Simulation summary

Compound; System; Method; Remark; Smallest-magnitude principal value of the ⁶⁹Ga hyperfine tensor [MHz]; Gallium-69 hyperfine parameter along the principal axis of second-strongest coupling [MHz]; ⁶⁹Ga A-tensor eigenvalue of largest magnitude [MHz]
GaAs; gallium-arsenic pair (Ga_As–As_Ga), charge -1, spin 1/2, about C3v symmetry, nucleus: Ga with 4 As at 2.45 to 2.46 Å, 6.11 Å from the atom with the most spin, mean of 6 alike; hybrid DFT (HSE06); "this charge is never the stable one; the isotropic part lacks core polarization"; 64.7; 65.2; 69.8
GaN; zinc-manganese pair (Zn_Ga–Mn_Ga), charge +1, spin 1, about Cs symmetry, nucleus: Ga with 4 N at 1.90 to 2.04 Å, 3.22 Å from the atom with the most spin, mean of 2 alike; hybrid DFT (HSE06); the isotropic part lacks core polarization; 23.1; 23.3; 28.3